{"compound": "the reaction Ni(PF3)4* → Ni(PF3)3* + PF3* on Al/Ni-terminated NiAl(110) precovered with 21.9 Ni per nm²", "system": "1.64 nm² cell", "method": "r2SCAN+rVV10//rev-vdW-DF2", "remark": "the same calculation in rev-vdW-DF2 missed its lab check on clean surfaces' barriers; may include the slab's own magnetism; the program warned about an electronic state; only an estimate, as no saddle converged; further bonds break past the saddle", "activation barrier relative to the adsorbed reactant [eV]": 0.24, "saddle-point energy with respect to the gaseous reactant [eV]": -0.49, "coverage-induced shift of the transition-state energy from its clean-surface value, both relative to the gas phase [eV]": -1.49}
{"compound": "the reaction AlCpCl* → AlCl* + (Cp)* on Al/Cu-terminated θ-CuAl2(101)", "method": "r2SCAN+rVV10//rev-vdW-DF2", "remark": "the same calculation in rev-vdW-DF2 missed its lab check", "activation barrier relative to the adsorbed reactant [eV]": 0.38}
{"compound": "decomposition of SiBr3I* into SiBr2I* and Br* over the Mo/Si-terminated (110) facet of MoSi2 in its tetragonal phase", "method": "rev-vdW-DF2", "remark": "this method missed its lab check; the barrier may be too low, as DFT didn't follow the whole path", "activation barrier relative to the adsorbed reactant [eV]": 0.31, "saddle-point energy with respect to the gaseous reactant [eV]": -2.45}
{"compound": "reaction MoO2(acac)2* → MoO(acac)2* + O* on Mo(110) precovered with 4.6 O per nm²", "system": "1.75 nm² cell, acac: acetylacetonate", "method": "rev-vdW-DF2", "remark": "this method missed its lab check on clean surfaces' barriers; the barrier may be too high, as the path starts above the reactants' lowest state; the saddle has no imaginary mode on a rigid slab", "activation barrier relative to the adsorbed reactant [eV]": 0.57, "saddle-point energy with respect to the gaseous reactant [eV]": -4.94}
{"compound": "H abstraction from the hfac ligand, Rh(hfac)(CO)2* → Rh(CF3C(O)CC(CF3)O)(CO)2* + H*, on NH-covered Rh(211) (5.6 nm⁻²)", "system": "1.78 nm² cell, hfac: hexafluoroacetylacetonate", "method": "RPBE//rev-vdW-DF2", "remark": "the reactant is unbound in this method, so this means little", "activation barrier relative to the adsorbed reactant [eV]": 1.35}
{"compound": "the reaction Ir(EtCp)(cod)* → Ir(cyclo[CCH2CH2CHCHCH2CH2CH])(EtCp)* + H* on Ir(211) precovered with 1.1 (EtCp) per nm²", "system": "1.82 nm² cell, cod: 1,5-cyclooctadiene", "method": "optB88-vdW//rev-vdW-DF2", "remark": "the same calculation in rev-vdW-DF2 missed its lab check on clean surfaces' barriers; the layer rearranges into a higher form than its reference, and a lower one may exist; an adsorbate's ring lies on the surface, and has nearly left its metal; the barrier may be far too high, as the path may not begin at the reactant's lowest pose; the search may have missed a lower arrangement of the layer", "activation barrier relative to the adsorbed reactant [eV]": 0.85}
{"compound": "dissociation of adsorbed CH3OH into adsorbed CH3 and OH on Ru(0001) with 1.3 cyclopentadienyl (Cp) per nm² already adsorbed", "system": "A = 1.59 nm²", "method": "rev-vdW-DF2", "remark": "this method missed its lab check on clean surfaces' barriers; a structure isn't fully relaxed; a lower path, on which other bonds change too, may exist", "activation barrier relative to the adsorbed reactant [eV]": 1.55, "E_a,rev (from separately adsorbed products) [eV]": 2.48, "saddle-point energy with respect to the gaseous reactant [eV]": 0.87}